Calculated properties

With DFT (LDA), we obtain for Ni₆BAs₂ (P6̄2m, hexagonal) (remark: without LO-TO splitting) a highest zone-center phonon frequency of 536 cm⁻¹.

With PET-MAD-S 1.6+D3(BJ) (machine-learned potential), we obtain for Rb₂Ca₂Cl₅Br (Cmmm, orthorhombic) (on the lattice of Cs2Ca2Cl5Br) (remark: without LO-TO splitting) a highest zone-center phonon frequency of 284 cm⁻¹.

Calculations on TlInS2-II (R-3m) (+4.5% shear strain between [0001] and [11-20]) with DFT (PBEsol) (remark: without LO-TO splitting) yield a highest zone-center phonon frequency of 271 cm⁻¹.

With MACE-MPA-0 (machine-learned potential), we obtain for IrPd₂NiSi₄ (Pm, monoclinic) (remark: without LO-TO splitting) a highest zone-center phonon frequency of 399 cm⁻¹.